Calculated properties

Within r2SCAN+SOC, a neutral vacancy on the La sublattice in intermetallic LaAu6 (C2/c, No. 15) (28-atom supercell, Au-rich conditions) (remark: doubtful: it includes the strain energy of another functional's geometry) is found to have a defect formation enthalpy ΔH_f of 1.01 eV.